{"formula": "O6Si2Ti", "sg": "C222, orthorhombic", "case": "P2-type order, 33% pairs of dissimilar atoms", "xc": "AM05+U", "remark": "doubtful: it includes the strain energy of another functional's geometry", "energy relative to the C222 ordering with 67% unlike pairs [meV per atom]": 16.91}